| crystal | system | functional | remark | result |
|---|---|---|---|---|
| an isolated pair of neutral Os and Ir atoms | lowest electronic state found, relative to the separate atoms | scalar-relativistic r²SCAN | not checked against measurements | interatomic potential at 1 Å 299.5 eV |
| isolated neutral Os–Tl diatomic system | zero of energy at infinitely separated atoms, lowest electronic state obtained | scalar-relativistic PBE0 | not checked against measurements | interatomic potential at 1 Å 351.2 eV; interatomic potential at 1.1 Å 223.9 eV |
| isolated neutral Lu–Lu diatomic system | zero of energy at infinitely separated atoms, lowest electronic state obtained | scalar-relativistic CCSD(T) | not checked against measurements | interatomic potential at 1.1 Å 154.2 eV; interatomic potential at 1.2 Å 97.49 eV; interatomic potential at 1.3 Å 62.64 eV; interatomic potential at 1.4 Å 40.81 eV; interatomic potential at 1.5 Å 26.96 eV; interatomic potential at 1.6 Å 18.06 eV |
| isolated neutral Re–Tl diatomic system | zero of energy at infinitely separated atoms, lowest electronic state obtained | scalar-relativistic MP2 | not checked against measurements; lacks spin-orbit coupling, which matters here; less sure, as one determinant describes the pair poorly | interatomic potential at 2.2 Å 2.011 eV; interatomic potential at 2.6 Å -0.120 eV |
| an isolated pair of neutral Ta and Pb atoms | lowest electronic state found, relative to the separate atoms | scalar-relativistic LDA | not checked against measurements; lacks spin-orbit coupling, which matters here | interatomic potential at 1.2 Å 140.5 eV; interatomic potential at 1.3 Å 91.91 eV; interatomic potential at 1.4 Å 60.15 eV; interatomic potential at 1.5 Å 39.14 eV; interatomic potential at 1.6 Å 25.12 eV; interatomic potential at 1.8 Å 8.983 eV |
| isolated neutral Ta–Hg diatomic system | zero of energy at infinitely separated atoms, lowest electronic state obtained | scalar-relativistic MP2 | not checked against measurements; lacks spin-orbit coupling, which matters here; less sure, as one determinant describes the pair poorly | interatomic potential at 2 Å 4.491 eV |
| isolated neutral Re–Ir diatomic system | zero of energy at infinitely separated atoms, lowest electronic state obtained | scalar-relativistic PBE0 | not checked against measurements | interatomic potential at 1 Å 292.8 eV |